Calculated properties

pristine Ta(110) surface, reaction CoCp(CO)2 → Co(C5H5)(CO)* + CO* (dissociative adsorption), 1.23 nm² cell
functional: r2SCAN+rVV10
remark: a structure isn't fully relaxed
zero-point energy correction to the activation energy from the adsorbed state: -0.02 eV
ΔE_ZPE of the TS with respect to the separated reactants: -0.07 eV

gaseous TeCl(NHtBu), name: (tert-butylamido)chlorotellurium
functional: binary-encounter-Bethe (BEB) theory on Hartree-Fock orbitals with an ωB97M-V threshold
remark: not checked against measurements
total electron impact ionisation cross-section at 70 eV: 20.4 Å²
total electron impact ionisation cross-section at 100 eV: 19.6 Å²
total electron impact ionisation cross-section at 200 eV: 15.2 Å²
total electron impact ionisation cross-section at 500 eV: 8.79 Å²
total electron impact ionisation cross-section at 1000 eV: 5.29 Å²

TaN (Fm-3m), free-standing 0.59 nm diameter [110] nanowire, 8 atoms per repeat, as Ta4N4
functional: r2SCAN
fraction of bulk bonds broken in the ideal cut (bond cutoff 2.64 Å): 33 %
share of atoms with fewer nearest neighbours than in the bulk (ideal cut): 100 %

dangling bond on a Ga atom bonded to three N, with O added, near the interface of SiO2 on the polar orientations of Al0.25Ga0.75N, 0.6 Å into the Al0.25Ga0.75N from interface 1, the metal face, (0001), of Al0.25Ga0.75N against SiO2
functional: TASK
remark: one site in one model; shallow levels aren't counted; a lower structure may be missing; the passivant also bonds to other atoms; the passivant doesn't stay bonded at the defect; the defect moves or rebonds away from this site
equilibrium charge state with E_F = E_VBM of Al0.25Ga0.75N: 1 e
q(E_F = E_CBM), Al0.25Ga0.75N: -1 e

gallium and lutetium co-doped zinc blende AlN, 8.33 at.% Ga and 8.33 at.% Lu on the cation sublattice, stress-free, one quasi-random Al40Ga4Lu4N48 cell
functional: r2SCAN+rVV10
remark: not checked against measurements
ΔE relative to wurtzite: 51.5 meV per formula unit

amorphous multicomponent oxide with In, Ga and Zn cations in a mole ratio of 10:1:1, O atom (bonded to 4 In; 2.47 Å from the defect) at an O vacancy (charge +2; the missing O was bonded to 4 In; nearest metals In at 2.1 Å, In at 2.2 Å, In at 2.5 Å, In at 2.7 Å and In at 3.0 Å)
functional: r2SCAN
remark: not checked against measurements; a learned potential made the glass; includes a lasting rearrangement of the glass; without the cell's charged background, about 0.2 eV higher per unit of positive charge; with the core hole its sign may differ
initial-state O 1s binding energy relative to the average for oxygen in the defect-free film: 0.47 eV
O 1s binding energy shift in the initial-state approximation, relative to the same atom without the defect: 0.24 eV

diamond cubic silicon, complex formed by a substitutional zinc dopant and a substitutional zinc dopant, net spin 1 μB at charge -1 and 0 μB at charge -2
functional: r2SCAN
remark: depends on the cell's size; this method missed its lab check
(-1/-2) double acceptor level above the valence band: 0.47 eV
(-1/-2) double acceptor level below the conduction band: 0.30 eV

P21/c ZrO2 with 12.5% of the cations replaced by La and 6.25% by W, stress-free, one quasi-random Zr26La4W2O64 cell
functional: HSE06
remark: not checked against measurements; the monoclinic phase is strongly distorted
short lattice constant of the pseudocubic cell: 5.174 Å
intermediate-length cell edge in the pseudocubic setting: 5.229 Å
largest pseudocubic lattice parameter: 5.493 Å

an extra C atom in amorphous Mo2C, in one cell, at the most stable site, with nearby atoms Mo 1.99, Mo 2.02, Mo 2.10, Mo 2.13, Mo 2.16 Å away, without zero-point energy
functional: PBEsol on rescaled r2SCAN geometries
remark: not checked against measurements; a learned potential made the glass
ΔE_sol per atom at the most stable site, referenced to diamond: -0.12 eV

cassiterite (tin dioxide), complex formed by an antimony-on-tin substitution and a zinc-on-tin substitution, charge 0, spin 1/2, about Cs symmetry, nucleus: Sn with 6 O at 2.01 to 2.08 Å, 4.69 Å from the atom with the most spin
functional: PBEsol on HSE06 geometries
remark: the isotropic part lacks core polarization
isotropic ¹¹⁹Sn hyperfine coupling constant A_iso: 35.9 MHz
axial component b of the tin-119 hyperfine tensor (A∥ = A_iso + 2b): 0.42 MHz

nickel disilicide, open [11-2] step on the (111) surface, fluorite structure, unreconstructed, terrace ending in a whole Si-Ni-Si layer, one layer high, from the vicinal (597) surface with terraces 13.3 Å wide, third lowest-energy edge termination in PBEsol at midway chemical potentials, whose least coordinated atom is Ni with 4 neighbours, with 1 fewer Si atom per period than the crystal and its terraces would have
functional: RPBE on rescaled PBEsol geometries
remark: rough, as it depends on the slab's thickness; such dipoles came out smaller than the few measured ones
step-edge dipole p_step per unit cell along the step (positive if the work function drops): 0.061 D

Rh(CH2CHCH2)3* + H* → Rh(CH2CHCH2)2* + CH3CHCH2* on Rh(111)
functional: optB88-vdW//rev-vdW-DF2
remark: this method puts whole depositions too far uphill
reaction energy at infinite separation of the adsorbed species: -1.71 eV

stibnite Sb2S3 (Pnma), Pd on Sb's site, on the 4c site with 5 S neighbours at a mean 2.70 Å
functional: r2SCAN+rVV10 with HSE06 band edges
remark: such peaks were too low in GaN
luminescence peak if a centre of charge -3 captures a hole radiatively: 0.52 eV

bare rutile GeO2(110), ordered monolayer of the phosphonic acid C4H11O3P (R-PO(OH)2 → RPO3H* + H*, R = butyl, H* on a surface anion)
functional: rev-vdW-DF2
remark: this kind of calculation missed its lab check; sensitive to the slab's thickness; at one density or more, not every molecule is bonded to the surface; at one density or more, protons moved, so the layer isn't quite the equation's product; at one density or more, a proton has passed between the heads, so the equation gives their average form
grafting density σ with minimum energy per molecule (σ = 2.8, 3.74 or 4.2): 2.80 molecules/nm²

SiH3N(CH3)2 adsorbed on silicon-terminated RhSi(011) with the MnP structure (lattice axes b < a < c) and a precoverage of 12.6 Si per nm², 1.58 nm² cell
functional: r2SCAN+rVV10//rev-vdW-DF2
remark: the same calculation in rev-vdW-DF2 missed its lab check on clean surfaces; the search may have missed a lower arrangement of the layer
ΔE_ads (negative for stable adsorption): -0.99 eV

a-In-Zn-O (cation ratio In:Zn = 1:2), 15 O atoms (those within 4 Å of the defect) at an O vacancy holding one H (charge -1; as H on metal; the missing O was bonded to 2 In and 2 Zn; nearest metals In at 1.9 Å, Zn at 2.1 Å, Zn at 2.1 Å, In at 2.2 Å and Zn at 3.5 Å)
functional: r2SCAN
remark: not checked against measurements; a learned potential made the glass; it may ionize in a larger cell; metals trap two of the electrons, and in HSE06 such forms are almost never as stable as charge +1; without the cell's charged background, about 0.2 eV higher per unit of positive charge
average O 1s XPS binding-energy shift (initial-state approximation, referenced to the same atoms without the defect): -0.01 eV

low quartz (silica), complex formed by a sulfur-on-oxygen substitution and interstitial oxygen, in its lowest form at each charge
functional: DD-r2SCAN
remark: the supercell may bias an open shell's anisotropy; not checked against measurements
min eig(P_ij), elastic dipole tensor, q = +1, E_F − E_VBM = 0 (positive for expansion): 2.6 eV
intermediate principal value of the elastic dipole tensor (positive = expansive) for charge state +1, Fermi level at the VBM: 7.4 eV
elastic dipole tensor, max. principal value (q = +1, E_F at VBM, > 0 for expansion): 13.9 eV

amorphous multicomponent oxide with In, Ga and Zn cations in a mole ratio of 1:3:2, O atom (neighbours Ga at 1.82 Å (which has 4 O), Ga at 1.83 Å (4 O), Zn at 1.97 Å (4 O)), defect-free, quenched sample 5, 1 eV broadening, energy scale calibrated to ZnO's measured peak
functional: LAK with a full core hole on r2SCAN geometries
remark: not checked against measurements; a learned potential made the glass
O K-edge absorption intensity at the top of peak 1 of 2 (as a cross section): 1.31 Mb
σ_abs at O K-edge peak 2 of 2: 0.45 Mb

bare Co(0001) surface, I atom (bonded to Hf, and to 2 Co of the surface; one of 3 alike) of intact adsorbed HfI4, coverage 1.19 per nm²
functional: r2SCAN on r2SCAN+rVV10 geometries
ground-state Bader charge of I: -0.47 e
Bader charge on core-ionised I, counting the hole's positive charge: -0.04 e
increase in the adsorbate's Bader electron population with the core hole (an overestimate of the charge transfer): 0.74

P on the Cu site at the CSL interface between Al-terminated θ-CuAl2(001) and Ta-terminated TaN(0001) in the WC structure, one solute atom per 1.08 nm², matched at 3:15 surface cells, rotated by 15°, TaN strained by 0.1% and -3.7%
functional: RPBE
remark: not checked against measurements; an idealized interface, with no sites tried inside the TaN
min E_seg vs. substitutional solute in bulk CuAl2 (E_seg < 0: segregation favored): -0.78 eV

heavily Mo-doped ZnO (P6₃mc) at a doping level of 5.9×10²⁰ cm⁻³ (1.39% of Zn replaced), periodic array of neutral dopants, at the undoped r2SCAN lattice, site symmetry 3m, no spin-orbit coupling
functional: LAK on r2SCAN geometries
remark: not checked against measurements
mean position of the majority-spin Mo d resonance in the conduction band with respect to the valence band top: 3.34 eV
lower edge of the majority-spin Mo d band in the conduction band relative to the VBM: 3.07 eV
top of the molybdenum d level, majority spin, in the conduction band, above the valence band edge: 4.26 eV
filling of the majority-spin molybdenum d level in the conduction band: 0.0 %
share on Mo of the majority-spin Mo d level in the conduction band: 50 %

amorphous multicomponent oxide with In, Ga and Zn cations in a mole ratio of 2:1:2, H atom (of a hydroxyl; nearest O at 0.999 and 1.57 Å; its O has In at 2.06 Å (which has 6 O), In at 2.12 Å (6 O)) at interstitial H (charge -1; as a hydroxyl; nearest metals Zn at 2.6 Å, In at 2.6 Å, In at 2.9 Å, In at 2.9 Å and In at 3.0 Å)
functional: LAK on r2SCAN geometries
remark: such values missed their lab check, which had only other elements; a learned potential made the glass; it may ionize in a larger cell; metals trap two of the electrons, and in HSE06 such forms are almost never as stable as charge +1
electric quadrupole coupling constant C_Q of the ²H nucleus: 0.190 MHz
η (EFG): 0.07

gas-phase ligand exchange Co(Me-amd)2 + AlCl3 → Co(Me-amd)Cl + Al(Me-amd)Cl2, Me-amd: N,N'-dimethylacetamidinate
functional: ωB97X-D3(BJ)
length of the newly formed Co–Cl bond in the first product: 2.15 Å
Mayer bond order (MBO) of the newly formed Co–Cl bond in the first product: 1.01
Hirshfeld charge of Co in the first product: 0.39 e
d(Al–N) of the new bond in the second product: 1.90 Å
second-product Mayer bond order for the newly created Al–N bond: 1.46
Hirshfeld (stockholder) charge on the second product's Al atom: 0.46 e

bare Cu(111) surface, Ti atom (bonded to 4 O, and to Cu of the surface) of intact adsorbed Ti(OMe)4, coverage 1.14 per nm²
functional: RPBE ΔSCF on r2SCAN+rVV10 geometries
remark: its lab check passed, but had no case like this; its calibration, in a metal, may not carry over; less sure for a transition metal in a compound
Ti 2p3/2 binding energy (referenced to the Fermi level, calibrated to one measured line): 456.10 eV

gas-phase ligand exchange Ni(Me-amd)2 + AlH3 → NiH(Me-amd) + AlH2(Me-amd), Me-amd: N,N'-dimethylacetamidinate
functional: PBE0-D3(BJ)//ωB97X-D3(BJ)
remark: not checked against measurements
enthalpy of reaction at 298 K: -62.4 kJ mol⁻¹

the aqueous reaction H2O + C6H16OSi4 (SMILES O[Si]12C[SiH]3C[SiH](C[SiH](C3)C1)C2) → C6H18O2Si4 (SMILES C[SiH]1C[SiH]2C[SiH](C1)C[Si](O)(O)C2), undissociated molecules at 1 mol/L in pure water, no explicit solvent
functional: ωB97M-V/SMD//B3LYP-D4
remark: checked against only a few measurements
ΔG at 25 °C: -61.4 kJ mol⁻¹
reaction electronic energy: -88.9 kJ mol⁻¹

hydroxylated anatase TiO2(001) surface (4.7 terminal OH/nm²), Cl atom (bonded to Ti; accepting an H bond from O; one of 2 alike) of intact adsorbed TiCl4, coverage 0.78 per nm²
functional: r2SCAN ΔSCF on r2SCAN+rVV10 geometries
remark: not checked against measurements; the real surface's full reconstruction is left out; a bond of the surface opens
Cl 2p3/2 core-level shift (CLS) from the line of Cl bound to Ti in gas-phase TiCl4: -1.74 eV
ΔBE_initial(Cl 2p3/2) vs. Cl bonded to Ti in TiCl4(g): -0.57 eV
core-hole screening part of the Cl 2p3/2 CLS relative to Cl bonded to Ti in an isolated TiCl4 molecule: -1.17 eV

bare GaN(10-10), O atom (bonded to C, and to Ga of the surface) of intact adsorbed hexafluoroacetylacetone (enol), coverage 1.01 per nm²
functional: r2SCAN ΔSCF on r2SCAN+rVV10 geometries
remark: its lab check passed, but had no case like this; at best metastable, as a reacted form is lower
O 1s BE (vs. E_vac of the adsorbate-free surface, one-point calibration to experiment): 537.17 eV

P-doped ZnO (P63mc, 6.25% of Zn sites substituted, 2.6×10²¹ cm⁻³), periodic array of neutral dopants, at the undoped r2SCAN lattice, site symmetry m, no spin-orbit coupling
functional: HSE06 on r2SCAN geometries
remark: not checked against measurements
theoretical undoped host band gap: 2.514 eV

single N atom on β-phase Si3N4(10-10) with surface densities of 4.5 nm⁻² NH2 and 4.5 nm⁻² NH, coverage 0.76 per nm²
functional: RPBE-D3//r2SCAN+rVV10
remark: not checked against measurements; at best metastable, as a reacted form is lower in r2SCAN+rVV10; a bond of the surface opens
binding energy to the surface (negative if bound): -1.72 eV
E_ads (vs. ½ N2): 3.33 eV

amorphous In-Zn oxide (In:Zn = 5:1), O atom (bonded to 3 In and 1 Zn at 2.15 to 2.20 Å), defect-free, quenched sample 4
functional: r2SCAN
remark: such values missed their lab check; a learned potential made the glass
¹⁷O C_Q: 2.80 MHz
η (EFG): 0.60

the reaction CH3CH2OH* → CH3CH2O* + H* on Mo(110) precovered with 2.9 (CH3)3CN per nm², 1.75 nm² cell
functional: harmonic transition-state theory on rev-vdW-DF2
remark: this method missed its lab check on clean surfaces' barriers
log10 of the rate constant of the forward reaction in s⁻¹ at 200 °C: 9.6
log10 of the rate constant of the forward reaction in s⁻¹ at 300 °C: 10.0
log10 of the rate constant of the forward reaction in s⁻¹ at 400 °C: 10.3
log10 of the backward rate constant in site⁻¹ s⁻¹ at 300 °C and unit coverages: -3.2